{"compound": "TlSbTeO6", "space_group": "P312", "method": "DFT-HSE06", "formation energy [eV/atom]": -1.11}
{"compound": "AlSBr", "space_group": "C2/m, No. 12", "method": "RPA@r²SCAN", "formation energy [eV/atom]": -1.44}
{"compound": "SrGeBr₆", "space_group": "Fm-3m, No. 225", "method": "DFT (LDA)", "remark": "doubtful: it includes the strain energy of another functional's geometry", "formation energy [eV/atom]": -1.15}
{"compound": "TaTi₃Si₂Ge₂", "space_group": "Pm, No. 6", "method": "rMS-RPBEl", "remark": "doubtful: it includes the strain energy of another functional's geometry", "formation energy [eV/atom]": -0.57}
{"compound": "AlY4Ga3", "space_group": "P4/mmm", "method": "MS2", "remark": "doubtful: it includes the strain energy of another functional's geometry", "formation energy [eV/atom]": -0.59}
{"compound": "LaAu₂GeSi", "space_group": "I4mm, No. 107", "method": "WC", "formation energy [eV/atom]": -0.68}
{"compound": "HgZn₃S₂Se₂", "space_group": "P3m1, No. 156", "method": "DFT-PBEsol", "formation energy [eV/atom]": -0.58}
{"compound": "Ba₂MgB₂S₆", "space_group": "C2/m, No. 12", "method": "optB88-vdW", "remark": "doubtful: it includes the strain energy of another functional's geometry", "formation energy [eV/atom]": -1.49}
{"compound": "Sr₃ZnO₄", "space_group": "Cmmm, No. 65", "method": "TPSS", "remark": "doubtful: it includes the strain energy of another functional's geometry", "formation energy [eV/atom]": -2.29}
{"compound": "H₂Sb₂ZrO₆", "space_group": "P-3m1, No. 164", "method": "SevenNet-l3i5+D3(BJ) (machine-learned potential)", "formation energy [eV/atom]": -1.30}
{"compound": "CuSnPTe", "space_group": "R3m", "method": "vdW-DF-cx", "remark": "doubtful: it includes the strain energy of another functional's geometry", "formation energy [eV/atom]": -0.04}
{"compound": "ZrWS4", "space_group": "P-6m2", "method": "r²SCAN+rVV10", "remark": "doubtful: it includes the strain energy of another functional's geometry", "formation energy [eV/atom]": -1.21}
{"compound": "La₆Zn₄AlSn", "space_group": "I4/mmm, No. 139", "method": "OFR2", "remark": "doubtful: it includes the strain energy of another functional's geometry", "formation energy [eV/atom]": -0.40}
{"compound": "MgPd₂Sb", "space_group": "Fm-3m, No. 225", "method": "WC", "formation energy [eV/atom]": -0.61}
{"compound": "BaAl₂C₂", "space_group": "P-3m1, No. 164", "method": "r²SCAN+SOC", "formation energy [eV/atom]": -0.13}
{"compound": "GaAl₄N₃As₂", "space_group": "R3m, No. 160", "method": "LAK", "remark": "doubtful: it includes the strain energy of another functional's geometry", "formation energy [eV/atom]": -0.74}
{"compound": "SrBaBr₂", "space_group": "R-3m, No. 166", "method": "DFT-HSE06", "formation energy [eV/atom]": -1.66}
{"compound": "Cu₄Ge₂SeSTe₄", "space_group": "Cm, No. 8", "method": "PBEsol+D3(BJ)", "remark": "doubtful: it includes the strain energy of another functional's geometry", "formation energy [eV/atom]": -0.06}
{"compound": "Hf₂Au₃", "space_group": "P4/nmm, No. 129", "method": "DFT-PBEsol", "formation energy [eV/atom]": -0.61}
{"compound": "Y₆ZnAg", "space_group": "I4/mmm, No. 139", "method": "r²SCAN+SOC", "formation energy [eV/atom]": -0.15}
{"compound": "LaAs2P", "space_group": "Pm", "method": "PET-OMat-S (machine-learned potential)", "formation energy [eV/atom]": -0.78}
{"compound": "Li₂CdSnS₄", "space_group": "I-42m, No. 121", "method": "PET-OMAD-S (machine-learned potential)", "formation energy [eV/atom]": -0.87}
{"compound": "NaAgS", "space_group": "Cmme, No. 67", "method": "MACE-MPA-0 (machine-learned potential)", "formation energy [eV/atom]": -0.63}
{"compound": "CdMg5S4Te2", "space_group": "P3m1", "method": "SevenNet-0 (machine-learned potential)", "formation energy [eV/atom]": -1.07}
{"compound": "Ta₄W₄CuRu", "space_group": "Cmmm, No. 65", "method": "MACE-MPA-0 (machine-learned potential)", "formation energy [eV/atom]": -0.06}
{"compound": "TiAu₂", "space_group": "I4/mmm, No. 139", "method": "DFT-PBEsol", "formation energy [eV/atom]": -0.49}
{"compound": "Zr₃N", "space_group": "P6₃22, No. 182", "method": "PET-OMat-S (machine-learned potential)", "formation energy [eV/atom]": -0.99}
{"compound": "CaYAuTe₃", "space_group": "Cmcm, No. 63", "method": "BEEF-vdW", "formation energy [eV/atom]": -1.12}
{"compound": "BeCu2SnTe4", "space_group": "I-4", "method": "PET-OMat-S (machine-learned potential)", "formation energy [eV/atom]": -0.20}
{"compound": "ReRuRhGe", "space_group": "F-43m, No. 216", "method": "vdW-DF2", "formation energy [eV/atom]": 0.42}
{"compound": "Ba3Mg3AsN2H3", "space_group": "R3", "method": "LAK", "formation energy [eV/atom]": -0.62}
{"compound": "TiNb₂WN₄", "space_group": "P3m1, No. 156", "method": "DFT-HSE06", "formation energy [eV/atom]": -1.12}